Computed values

| formula | symmetry | case | method | remark | result |
|---|---|---|---|---|---|
| Cd4SnS3Te2 | #160 | (11-20) slab, 4.1 Å film | BEEF-vdW | doubtful: it includes the strain energy of another functional's geometry | γ_surf 0.1 J/m2 |
| HfIn2 | - | (001) slab, about 13 Å thick, with Ga for the outermost In | DFT-PBEsol | - | WF 4.0 eV |
| Cu4In3Sn | #25 | Pb-on-In substitution (PbIn) (site 2 of 3), 1 in 12 | OFR2 | - | average DOS within approximately ±0.4 eV of the Fermi level 0.324 states/eV per atom |
| CaHgBr2 | #166 | (11-20) slab, 6.2 Å film | DFT (r2SCAN) | - | E_vac − E_VBM 5.6 eV |